First-principles data

r²SCAN predicts that a Na-for-C substitution in 4H-SiC (4H polytype, hexagonal C site, charge state +3, Na relaxed off-center, resembling a vacancy-interstitial pair) has a distance from Na to C (the 3rd to 4th nearest C among the neighbors of Na and of its starting site) of 2.46 Å, a stretching force constant between Na and C (the 3rd to 4th nearest C among the neighbors of Na and of its starting site) of 1.3 eV/Å², a distance from Na to Si (the 4th nearest Si among the neighbors of Na and of its starting site) of 3.11 Å and a stretching force constant between Na and Si (the 4th nearest Si among the neighbors of Na and of its starting site) of 0.8 eV/Å².